First-principles data

Task: estimate the RPBE on r2SCAN geometries result for vacancy-mediated vanadium diffusion in trigonal ditungsten carbide in P3̄1m (at a W lattice site with a paired W vacancy, rich limits bounded by the pure elements or by spontaneously forming vacancies, no competing compounds included) (remark: the same calculation in r2SCAN missed its lab check; diffusion in real samples may be far faster).
Answer: Ea for diffusion, equilibrium cv, W-rich 3.94 eV and Ea for diffusion, equilibrium cv, C-rich 3.89 eV

Q: What does HSE06-D3(BJ)//r2SCAN+rVV10 give for the reaction Zn* + 2 F* + Sn(acac)2(g) → Zn vacancy + ZnF(acac)(g) + SnF(acac)(g) at a top Zn atom (originally bonded to 5 F) on ZnF₂(101) surface (surface area of 1.32 nm² per cell) (remark: r2SCAN+rVV10 missed its lab check on which materials etch)?
A: The net reaction energy per atom removed is 2.70 eV.

Q: What does optB88-vdW//rev-vdW-DF2 give for the surface reaction CH₂CHCH_ads → C₂H₂_ads + CH₂_ads at the Co/Si-terminated (110) surface of CoSi₂ (remark: the same calculation in rev-vdW-DF2 missed its lab check)?
A: The activation barrier relative to the adsorbed reactant is 1.28 eV.

Q: What does RPBE//r2SCAN+rVV10 give for the etch step (*N)2(*NH)SiCl + HF(g) + HF(g) → (*N)(*NH)SiClF + *NH + HF(g) (HF breaking the Si-N back bond (to *N), with a second HF as the proton's relay) on β-Si₃N₄(0001) at surface densities of 6.0 Cl nm⁻² and 6.0 NH nm⁻² (simulation cell of 1.50 nm²) (remark: r2SCAN+rVV10 missed its lab check on barriers; a higher saddle may lie on the way; the saddle covers only a later part of the step)?
A: The Ea (from the adsorbed state) is 2.71 eV and the energy of the transition state with respect to the infinitely separated reactants is 2.57 eV.

Task: estimate the PBEsol result for the band of the symmetric N-C stretch of CH3 bonded to N (3 modes per cell) at the reacting site after the step O-H* + HfCp(NMe2)3 → O-Hf(NMe2)3* + CpH on SiO₂(101) (α-cristobalite, 4.9 single silanols/nm²) (in-plane cell area of 1.6 nm²) (remark: such values missed their lab check in r2SCAN+rVV10; the product may have lower forms).
Answer: intensity-weighted centroid of the harmonic frequencies 958 cm-1

Q: What does LAK on r2SCAN geometries give for an In atom (neighbours O at 2.07, 2.07, 2.22 and 2.33 Å; H at 1.89 Å; nearest metal Zn at 3.08 Å; 1.89 Å from the defect) at an O vacancy holding two H (charge 0; as two H on metals; the missing O was bonded to 2 In and 2 Zn; nearest metals Zn at 2.0 Å, In at 2.1 Å, Zn at 2.5 Å, In at 2.7 Å and In at 3.4 Å) in amorphous InZnO_x (In/Zn = 1/1) (remark: such values missed their lab check, which had only other elements; a learned potential made the glass; the structure isn't a minimum in HSE06)?
A: The ¹¹⁵In NMR quadrupolar coupling parameter C_Q is -283 MHz and the EFG tensor asymmetry is 0.72.

Task: estimate the LAK on r2SCAN geometries result for an In atom (bonded to 5 O; 2.57 Å from the defect) at interstitial H (charge +1; as a hydroxyl; nearest metals Zn at 2.4 Å, In at 2.6 Å, In at 2.8 Å, In at 2.9 Å and In at 3.0 Å) in amorphous In-Zn oxide (In:Zn = 2:1) (remark: such values missed their lab check, which had only other elements; a learned potential made the glass; the structure isn't a minimum in HSE06).
Answer: ¹¹⁵In NMR quadrupolar coupling parameter C_Q -47 MHz

Q: What does rev-vdW-DF2//r2SCAN+rVV10 give for the reaction O(surface) + 2 HBr(g) → 2 Br(surface) + H2O(g) on Br-substituted rutile GeO₂(110) (initially bare, 2.8 O/nm² replaced, 2 Br per O) (surface area of 1.07 nm² per cell) (remark: not checked against measurements; sensitive to the slab's thickness)?
A: The mean ΔE_rxn from zero up to this coverage is -0.94 eV and the average ΔE of reaction over the coverage range from 1.9 per nm² to the present coverage is -0.53 eV.